Calculated properties

formula & space group & case & functional & result \\
\hline
half-Heusler PtTiGe & No. 216 & - & AMSET without the carriers' screening of phonons (r2SCAN's bands fitted to HSE06's, with spin-orbit coupling) & share of polar phonons in the pure crystal's scattering of holes at 900 K 89 %; ratio of the best axis's peak power factor with holes at 900 K by AMSET to the worst axis's at that doping 1.0; peak power factor with holes at 900 K by AMSET along the best axis 59.8 μW/(cm K²); conductivity with 10¹⁹ holes per cm³ at 900 K by AMSET 24 S/cm; mobility with 10¹⁹ holes per cm³ at 900 K by AMSET 15 cm²/(V s) \\
Ba2InTaO6 & Fm-3m & - & AMSET without the carriers' screening of phonons (r2SCAN's bands fitted to HSE06's, with spin-orbit coupling) & share of polar phonons in the pure crystal's scattering of holes at 900 K 98 %; ratio of the best axis's peak power factor with holes at 900 K by AMSET to the worst axis's at that doping 1.0; peak power factor with holes at 900 K by AMSET along the best axis 6.7 μW/(cm K²); conductivity with 10¹⁹ holes per cm³ at 900 K by AMSET 1 S/cm; mobility with 10¹⁹ holes per cm³ at 900 K by AMSET 1 cm²/(V s) \\
ordered MgSn$_{0.5}$Si$_{0.5}$P$_2$ & No. 82 & - & AMSET without the carriers' screening of phonons (r2SCAN's bands fitted to HSE06's, with spin-orbit coupling) & share of polar phonons in the pure crystal's scattering of holes at 900 K 82 %; ratio of the best axis's peak power factor with holes at 900 K by AMSET to the worst axis's at that doping 1.3; peak power factor with holes at 900 K by AMSET along the best axis 28.3 μW/(cm K²); conductivity with 10¹⁹ holes per cm³ at 900 K by AMSET 11 S/cm; mobility with 10¹⁹ holes per cm³ at 900 K by AMSET 7 cm²/(V s) \\
SnZrTe$_4$ & No. 36 & - & AMSET without the carriers' screening of phonons (r2SCAN's bands fitted to HSE06's, with spin-orbit coupling) & share of polar phonons in the pure crystal's scattering of holes at 900 K 95 %; ratio of the best axis's peak power factor with holes at 900 K by AMSET to the worst axis's at that doping 1000; peak power factor with holes at 900 K by AMSET along the best axis 39.5 μW/(cm K²); conductivity with 10¹⁹ holes per cm³ at 900 K by AMSET 58 S/cm; mobility with 10¹⁹ holes per cm³ at 900 K by AMSET 32 cm²/(V s) \\
TiMg$_4$N$_4$ & No. 2 & - & AMSET without the carriers' screening of phonons (r2SCAN's bands fitted to HSE06's, with spin-orbit coupling) & share of polar phonons in the pure crystal's scattering of holes at 900 K 89 %; ratio of the best axis's peak power factor with holes at 900 K by AMSET to the worst axis's at that doping 1.4; peak power factor with holes at 900 K by AMSET along the best axis 3.7 μW/(cm K²); conductivity with 10¹⁹ holes per cm³ at 900 K by AMSET 1 S/cm; mobility with 10¹⁹ holes per cm³ at 900 K by AMSET 1 cm²/(V s) \\
Zn3TeSe2 & Cc & temperature: 900, bands: hse06, carriers: holes, doping: 19 & AMSET without the carriers' screening of phonons (r2SCAN's bands fitted to HSE06's, without spin-orbit coupling) & share of polar phonons in the pure crystal's scattering of holes at 900 K 90 %; rate at which polar phonons scatter holes in the pure crystal at 900 K 234.5 per ps; Seebeck coefficient with 10¹⁹ holes per cm³ at 900 K by AMSET 522 μV/K \\
Mg3HgO4 & Pmn21 & - & AMSET without the carriers' screening of phonons (r2SCAN's bands fitted to HSE06's, with spin-orbit coupling) & share of polar phonons in the pure crystal's scattering of holes at 900 K 84 %; ratio of the best axis's peak power factor with holes at 900 K by AMSET to the worst axis's at that doping 66.2; peak power factor with holes at 900 K by AMSET along the best axis 9.1 μW/(cm K²); conductivity with 10¹⁹ holes per cm³ at 900 K by AMSET 1 S/cm; mobility with 10¹⁹ holes per cm³ at 900 K by AMSET 1 cm²/(V s) \\
Cu2Ga2SeS3 & C2 & - & AMSET without the carriers' screening of phonons (r2SCAN's bands fitted to HSE06's, with spin-orbit coupling) & share of polar phonons in the pure crystal's scattering of holes at 900 K 96 %; ratio of the best axis's peak power factor with holes at 900 K by AMSET to the worst axis's at that doping 1.0; peak power factor with holes at 900 K by AMSET along the best axis 28.7 μW/(cm K²); conductivity with 10¹⁹ holes per cm³ at 900 K by AMSET 15 S/cm; mobility with 10¹⁹ holes per cm³ at 900 K by AMSET 9 cm²/(V s) \\
K2GeP2 & Ibam & - & AMSET without the carriers' screening of phonons (r2SCAN's bands fitted to HSE06's, with spin-orbit coupling) & share of polar phonons in the pure crystal's scattering of holes at 900 K 94 %; ratio of the best axis's peak power factor with holes at 900 K by AMSET to the worst axis's at that doping 19.2; peak power factor with holes at 900 K by AMSET along the best axis 8.8 μW/(cm K²); conductivity with 10¹⁹ holes per cm³ at 900 K by AMSET 2 S/cm; mobility with 10¹⁹ holes per cm³ at 900 K by AMSET 1 cm²/(V s) \\
Ag2BeSiTe4 & I-4, no. 82 & - & AMSET without the carriers' screening of phonons (r2SCAN's bands fitted to HSE06's, with spin-orbit coupling) & share of polar phonons in the pure crystal's scattering of holes at 900 K 90 %; ratio of the best axis's peak power factor with holes at 900 K by AMSET to the worst axis's at that doping 1.2; peak power factor with holes at 900 K by AMSET along the best axis 22.3 μW/(cm K²); conductivity with 10¹⁹ holes per cm³ at 900 K by AMSET 42 S/cm; mobility with 10¹⁹ holes per cm³ at 900 K by AMSET 26 cm²/(V s) \\
Cd$_2$Cs$_2$S$_3$ & No. 12 & - & AMSET without the carriers' screening of phonons (r2SCAN's bands fitted to HSE06's, with spin-orbit coupling) & share of polar phonons in the pure crystal's scattering of holes at 900 K 95 %; ratio of the best axis's peak power factor with holes at 900 K by AMSET to the worst axis's at that doping 9.3; peak power factor with holes at 900 K by AMSET along the best axis 3.1 μW/(cm K²); conductivity with 10¹⁹ holes per cm³ at 900 K by AMSET 1 S/cm; mobility with 10¹⁹ holes per cm³ at 900 K by AMSET 0.0 cm²/(V s) \\
MgSb$_4$Te$_7$ & No. 164 & - & AMSET without the carriers' screening of phonons (r2SCAN's bands fitted to HSE06's, with spin-orbit coupling) & share of polar phonons in the pure crystal's scattering of holes at 900 K 91 %; ratio of the best axis's peak power factor with holes at 900 K by AMSET to the worst axis's at that doping 6.8; peak power factor with holes at 900 K by AMSET along the best axis 8.8 μW/(cm K²); conductivity with 10¹⁹ holes per cm³ at 900 K by AMSET 76 S/cm; mobility with 10¹⁹ holes per cm³ at 900 K by AMSET 22 cm²/(V s) \\
Na2GeP2 & Ibam & - & AMSET without the carriers' screening of phonons (r2SCAN's bands fitted to HSE06's, with spin-orbit coupling) & share of polar phonons in the pure crystal's scattering of holes at 900 K 93 %; ratio of the best axis's peak power factor with holes at 900 K by AMSET to the worst axis's at that doping 4.4; peak power factor with holes at 900 K by AMSET along the best axis 6.4 μW/(cm K²); conductivity with 10¹⁹ holes per cm³ at 900 K by AMSET 2 S/cm; mobility with 10¹⁹ holes per cm³ at 900 K by AMSET 1 cm²/(V s) \\
CaBeSi2As4 & I-4 & - & AMSET without the carriers' screening of phonons (r2SCAN's bands fitted to HSE06's, with spin-orbit coupling) & share of polar phonons in the pure crystal's scattering of holes at 900 K 87 %; ratio of the best axis's peak power factor with holes at 900 K by AMSET to the worst axis's at that doping 1.4; peak power factor with holes at 900 K by AMSET along the best axis 18.9 μW/(cm K²); conductivity with 10¹⁹ holes per cm³ at 900 K by AMSET 3 S/cm; mobility with 10¹⁹ holes per cm³ at 900 K by AMSET 2 cm²/(V s) \\
chalcopyrite SnZnP$_2$ & - & - & AMSET without the carriers' screening of phonons (r2SCAN's bands fitted to HSE06's, with spin-orbit coupling) & share of polar phonons in the pure crystal's scattering of holes at 900 K 84 %; ratio of the best axis's peak power factor with holes at 900 K by AMSET to the worst axis's at that doping 1.1; peak power factor with holes at 900 K by AMSET along the best axis 68.3 μW/(cm K²); conductivity with 10¹⁹ holes per cm³ at 900 K by AMSET 63 S/cm; mobility with 10¹⁹ holes per cm³ at 900 K by AMSET 40 cm²/(V s) \\
MgHgSi2P4 & I-4 & - & AMSET without the carriers' screening of phonons (r2SCAN's bands fitted to HSE06's, with spin-orbit coupling) & share of polar phonons in the pure crystal's scattering of holes at 900 K 87 %; ratio of the best axis's peak power factor with holes at 900 K by AMSET to the worst axis's at that doping 1.2; peak power factor with holes at 900 K by AMSET along the best axis 30.1 μW/(cm K²); conductivity with 10¹⁹ holes per cm³ at 900 K by AMSET 10 S/cm; mobility with 10¹⁹ holes per cm³ at 900 K by AMSET 7 cm²/(V s) \\